First-principles data

Within r²SCAN, Ti2CuSn (I4/mmm) is found to have a maximum local magnetic moment of 0.93 Bohr magnetons, a saturation magnetisation μ_0M_s of 0.00 T, an absolute spin polarisation at the Fermi level of 0.00 % and an energy of the lowest non-ferromagnetic order relative to the ferromagnetic state of -26 meV per magnetic atom.
MoDy2O5 (No. 12) was studied in r²SCAN (remark: 4f moments left out), where its maximum local magnetic moment equals 0.48 Bohr magnetons and its saturation magnetisation μ_0M_s equals 0.00 T.
Within r2SCAN+U, W4HfO12 (No. 139) is found to have a maximum local magnetic moment of 0.41 Bohr magnetons, a saturation magnetisation μ_0M_s of 0.00 T and an energy of the lowest non-ferromagnetic order relative to the ferromagnetic state of -33 meV per magnetic atom.
Within r²SCAN, BiMn2As (No. 62) is found to have a maximum local magnetic moment of 3.95 Bohr magnetons, a saturation magnetisation μ_0M_s of 1.08 T, an absolute spin polarisation at the Fermi level of 16 % and an energy of the lowest non-ferromagnetic order relative to the ferromagnetic state of 43 meV per magnetic atom.
SnCo3Si (No. 166) was studied in r²SCAN, where its maximum local magnetic moment equals 1.40 Bohr magnetons, its saturation magnetisation μ_0M_s equals 0.00 T, its absolute spin polarisation at the Fermi level equals 0.00 % and its energy of the lowest non-ferromagnetic order relative to the ferromagnetic state equals -19 meV per magnetic atom.
VMnC (P4/mmm) was studied in r²SCAN, where its maximum local magnetic moment equals 3.13 Bohr magnetons, its saturation magnetisation μ_0M_s equals 0.00 T, its absolute spin polarisation at the Fermi level equals 0.00 % and its energy of the lowest non-ferromagnetic order relative to the ferromagnetic state equals -156 meV per magnetic atom.
V3ScMn2Mg8LiO15 (No. 8) was studied in r2SCAN+U, where its maximum local magnetic moment equals 4.16 Bohr magnetons and its energy of the lowest non-ferromagnetic order relative to the ferromagnetic state equals -129 meV per magnetic atom.
Within HSE, Sr2SnTcO6 (P21/c) is found to have a maximum local magnetic moment of 1.66 Bohr magnetons, a saturation magnetisation μ_0M_s of 0.00 T and an energy of the lowest non-ferromagnetic order relative to the ferromagnetic state of -180 meV per magnetic atom.
Within r2SCAN+U, Tc4Mn2CuCaO12 (No. 71) is found to have a maximum local magnetic moment of 4.15 Bohr magnetons, a saturation magnetisation μ_0M_s of 0.00 T and an energy of the lowest non-ferromagnetic order relative to the ferromagnetic state of -176 meV per magnetic atom.
Within r²SCAN, VSc2N3 (No. 12) is found to have a maximum local magnetic moment of 1.26 Bohr magnetons, a saturation magnetisation μ_0M_s of 0.00 T, an absolute spin polarisation at the Fermi level of 0.00 % and an energy of the lowest non-ferromagnetic order relative to the ferromagnetic state of -73 meV per magnetic atom.
Within r²SCAN, dicobalt silicide (No. 140) is found to have a maximum local magnetic moment of 1.28 Bohr magnetons, a saturation magnetisation μ_0M_s of 0.00 T, an absolute spin polarisation at the Fermi level of 0.00 % and an energy of the lowest non-ferromagnetic order relative to the ferromagnetic state of -19.4 meV per magnetic atom.
Within r²SCAN, Al4Co5Si (No. 123) (remark: the magnetic order is undecided) is found to have a maximum local magnetic moment of 0.73 Bohr magnetons, a saturation magnetisation μ_0M_s of 0.18 T, an absolute spin polarisation at the Fermi level of 60 % and an energy of the lowest non-ferromagnetic order relative to the ferromagnetic state of 1 meV per magnetic atom.
Within r2SCAN+rVV10, V3Se5 (No. 2) is found to have a maximum local magnetic moment of 1.93 Bohr magnetons, a saturation magnetisation μ_0M_s of 0.36 T, an absolute spin polarisation at the Fermi level of 97 % and an energy of the lowest non-ferromagnetic order relative to the ferromagnetic state of 16 meV per magnetic atom.
Fe2Ni3Y3O12 (No. 230) was studied in r2SCAN+U, where its maximum local magnetic moment equals 3.94 Bohr magnetons, its saturation magnetisation μ_0M_s equals 0.05 T and its energy of the lowest non-ferromagnetic order relative to the ferromagnetic state equals -183 meV per magnetic atom.
Within r²SCAN, Co2AlGe (Fm-3m) is found to have a maximum local magnetic moment of 0.80 Bohr magnetons, a saturation magnetisation μ_0M_s of 0.34 T, an absolute spin polarisation at the Fermi level of 43 % and an energy of the lowest non-ferromagnetic order relative to the ferromagnetic state of 54 meV per magnetic atom.
Ru2SO6 (No. 1) was studied in r2SCAN+rVV10, where its maximum local magnetic moment equals 0.77 Bohr magnetons, its saturation magnetisation μ_0M_s equals 0.03 T and its absolute spin polarisation at the Fermi level equals 22 %.